First-principles data

- an adlayer of atomic F on Ni-terminated δ-Ni2Si(100) (axes b < a < c), 1.05 nm² cell: rev-vdW-DF2 (remark: not checked against measurements) mean formation energy per adsorbate (1.0 per nm², against F2(g)) -3.53 eV, mean formation energy per adsorbate (3.8 per nm², against F2(g)) -3.49 eV
- amorphous InGaZnO4 of low density (5.24 g/cm³), O atom (neighbours Zn at 1.92 Å (which has 3 O), Zn at 2.07 Å (5 O), In at 2.15 Å (5 O), In at 2.18 Å (4 O); 2.98 Å from the defect) at interstitial H (charge -1; as H on metal; nearest metals In at 1.7 Å, Ga at 3.1 Å, Ga at 3.5 Å, Zn at 3.7 Å and Ga at 3.7 Å): HSE06 on r²SCAN geometries (remark: such values missed their lab check; a learned potential made the glass; usually not the lowest form at this charge) quadrupole coupling C_Q of ¹⁷O -3.73 MHz, field-gradient asymmetry η 0.07
- Si(110), with one H on each top Si atom, reaction Si-H* + SiMe3(NMe2) → Si-NMe2* + SiHMe3 (SiMe3(NMe2) = (dimethylamino)trimethylsilane), 1.25 nm² cell, gas at 10 Pa: transition-state theory on r²SCAN+rVV10 (remark: this method missed its lab check on sticking probabilities; with estimated vibrations) log10 of the prefactor of the reaction from the adsorbed state in s⁻¹ (250 °C) 10.1, log10 of the rate constant of the reaction from the adsorbed state in s⁻¹ (250 °C) -12.8
- pre-reactive complex for gas-phase ligand exchange between GaF₃ and Si₂H₆ to form GaHF₂ and SiH₃SiH₂F, spin-zero state: PBE0-D3(BJ)//ωB97X-D3(BJ) (remark: not checked against measurements) enthalpy at 298 K relative to the separated reactants -38.8 kJ/mol
- heavily doped Ge (Fd-3m) with Sb substituting for 1.56% of the host atoms (6.8×10²⁰ cm⁻³), periodic neutral impurities, r2SCAN lattice of the undoped host, spin-orbit coupling neglected, conduction band minimum taken at the L point: LAK on r²SCAN geometries (remark: the same calculation in HSE06 missed its lab check) calculated change in the band gap (undoped host with as many electrons in jellium) -0.007 eV
- β-Si3N4 [P63/m], Au on Si's site, in its lowest form at each charge: DD-r²SCAN (remark: the spin is unsure; not checked against measurements) lowest principal value of the elastic dipole (positive if it expands the crystal) (charge -1, Fermi level at the valence band top) 6.8 eV, middle principal value of the elastic dipole (positive if it expands the crystal) (charge -1, Fermi level at the valence band top) 19.3 eV, highest principal value of the elastic dipole (positive if it expands the crystal) (charge -1, Fermi level at the valence band top) 27.3 eV
- monoclinic HfO2 [P21/c], interstitial Cu: r²SCAN with HSE06 band edges (remark: a lower state may be missing; such peaks were too low in GaN) emission peak if radiative (electron capture at charge +2) 2.10 eV
- hydroxylated m-ZrO₂(-111) surface (4.5 bridging OH/nm²), reaction C4H12NOSi* + H2O → C4H13NOSi + OH* at a full inhibitor layer of bis(dimethylamino)dimethylsilane (bound by SiMe2(NMe2)2 + H* → SiC4H12N* + C2H7N; 2.3 per nm²), simulation cell cross-section 1.33 nm²: optB88-vdW//r²SCAN+rVV10 (remark: r2SCAN+rVV10 missed its lab check on layers' densities and losses; a higher saddle may lie on the way) activation barrier (from the adsorbed state) 1.50 eV, transition-state energy (relative to the separated reactants) 0.54 eV